Computed values

With vdW-DF-cx, we obtain for Pt7Ni4 [P-1] (+2% biaxial strain in the (010) plane) a N(E) within ~0.4 eV of E$_F$ of 1.511 states/eV per atom, a spin polarization near E$_F$ of -35.48 % and a largest atomic spin magnetic moment of 0.761 μB.